Compound, Space group, System, Functional, Remark, Result
BaGa₂Al₄, -, "slab cut parallel to the (110) plane, ≈9-Å-thick layer with the outermost Ga substituted by In, indices in the ordered crystal's lattice basis", hybrid DFT (HSE06), -, calculated energy band gap 0.00 eV
Ga2AlPAs2, Imm2, "(010) surface, 17.8 Å film", PET-OMat-S (machine-learned potential), -, surface energy σ 0.56 J/m2
Co3NiCu6, C2, -, hybrid DFT (HSE06), doubtful: it includes the strain energy of another functional's geometry, mixing energy relative to Co₂Cu₃ and Ni₂Cu₃ in the Immm structure -9.734 meV/atom
rhombohedral InGa₂P₃, "R3, rhombohedral", -, hybrid DFT (HSE06), -, cell parameter a 6.846 Å; cell parameter along the c axis 19.54 Å
monoclinic BaSnNb₂O₈, "C2/m, monoclinic", -, hybrid DFT (HSE06), -, atomic volume 17.7 Å³/atom
monoclinic InTaOBr₄, "C2, monoclinic", "isolated sheet, 4 layers thick", rVV10, -, ionization potential 6.15 eV
orthorhombic LiTaO₃ (lithium metatantalate), "Cmcm, orthorhombic", "molybdenum-for-tantalum substitution, sublattice concentration 1/6", DFT-PBEsol, doubtful, substitution energy 3.16 eV
hexagonal V₂ZnN, "P6₃/mmc, hexagonal", "(10-10) face, film 7.4 angstroms in thickness", BEEF-vdW, doubtful: it includes the strain energy of another functional's geometry, surface energy σ 2.38 J/m2
monoclinic SiC (carborundum), "C2, monoclinic", "germanium-for-silicon substitution (site 2 of 3), sublattice concentration 1/15", r²SCAN+D3(BJ), doubtful: it includes the strain energy of another functional's geometry, substitution energy 0.92 eV
tetragonal Zr₂InAl, "I-4m2, tetragonal", "(100) face, film 10.4 angstroms in thickness", HSE12s, doubtful: it includes the strain energy of another functional's geometry, surface energy σ 1.75 J/m2
orthorhombic YNi₃Zn₂, "Cmmm, orthorhombic", -, HSEsol, -, density of electronic states g(E) within roughly 0.4 eV on either side of the Fermi level 0.429 states/eV per atom
Hf2RhAu3, P4mm, -, DFT (r2SCAN), -, cell parameter a 3.505 Å; cell parameter along the c axis 8.677 Å